Computed values

When Sb on the La site in A-type lanthanum(III) oxide (charge +1, spin 1/2, about C3v symmetry, nucleus: La with 7 O at 2.34 to 2.66 Å, 3.65 Å from the atom with the most spin, mean of 3 alike) is calculated with HSE06 hybrid DFT (remark: this charge is never the stable one; the isotropic part lacks core polarization), the A_iso(¹³⁹La) is 7.78 MHz and the ¹³⁹La dipolar hyperfine term A_dip (A∥ = A_iso + 2A_dip) is 0.88 MHz.